Computed values

| Crystal | System | Functional | Remark | Result |
|---|---|---|---|---|
| reaction TaI5* → TaI4* + I* on Al-terminated Al3Ta(110) precovered with 5.7 I per nm² | simulation cell of 1.4 nm² in the surface plane | harmonic transition-state theory on RPBE//rev-vdW-DF2 | the layer rearranges into a higher form than its reference, and a lower one may exist; any barrier to entering the layer is left out; no saddle was found on the path; may be too fast, as any rise to the separated fragments isn't counted | decadic logarithm of the reactive sticking coefficient at 300 °C in the absence of blocking by the layer -14.6 |
| polar orthorhombic (Pca21) HfO2 with Sc on 6.25% of the cation sites and compensating vacancies on 1.56% of the O sites | clamped to the polar phase's (111) plane at +2% biaxial strain, in its own lowest orientation, one quasi-random Hf30Sc2O63 cell | r²SCAN+rVV10 | - | mean net Bader charge of Sc 2.12 e; mean net Bader charge of Hf 2.73 e; mean net Bader charge of O -1.37 e |
| WCl5 on Si(100)(2×1) with a single NH2 and a single H on each dimer, the NH2 groups aligned on one side of the row | molecularly adsorbed at 0.85 per nm² | r²SCAN+rVV10 | not checked against measurements; the gap nearly closes, so it's sensitive to the cell and method | adsorption energy, negative when adsorption is favourable -1.69 eV |
| entrance-channel complex of the gas-phase Ta(CH3O)2Br3 + CH3OH → Ta(CH3O)3Br2 + HBr protolysis | spin singlet | ωB97X-D3(BJ) | - | interatomic distance R(Ta-Br) for the bond cleaved during the reaction 2.56 Å; MBO of the Ta–Br bond that breaks in the reaction 0.87; interatomic distance R(H-O) for the bond cleaved during the reaction 0.97 Å; MBO of the H–O bond that breaks in the reaction 0.91; separation of the tantalum and oxygen atoms between which the reaction forms a bond 2.29 Å; Mayer bond order (MBO) of the Ta–O bond created during the reaction 0.37 |
| Ge(100)-(2×1), with one OH and one H on each dimer, and every OH on the same side of the row, after replacing 0.8 OH per nm² by F | reaction OH(surface) + HF(g) → F(surface) + H2O(g), 1.28 nm² cell | HSE06//r²SCAN+rVV10 | r2SCAN+rVV10 missed its lab check on metals | average reaction energy from zero to this coverage -0.29 eV |
| dissociation of adsorbed CH3CH2I into adsorbed C2H5 and I on CH3-precovered Ru(0001) (5.9 CH3 per nm²) | simulation cell of 1.02 nm² in the surface plane | RPBE//rev-vdW-DF2 | not checked against measurements | ΔE_rxn (species adsorbed separately) -1.06 eV |
| Zn at the Σ7 (321)[-111] symmetric tilt grain boundary in fcc Cu | 1.05 solute atoms per nm² | RPBE | the same calculation in r2SCAN missed its lab check | lowest segregation energy E_seg,min with respect to the most stable solute site in bulk Cu (negative if bound) -0.13 eV |
| reaction Ni(CH2CHCH2)* → Ni* + CH2CHCH2* on Si-terminated NiSi2(111) precovered with 15.6 Ni per nm² | simulation cell of 1.15 nm² in the surface plane | optB88-vdW//rev-vdW-DF2 | this method puts whole depositions too far uphill | ΔE_rxn (species adsorbed separately) 0.60 eV |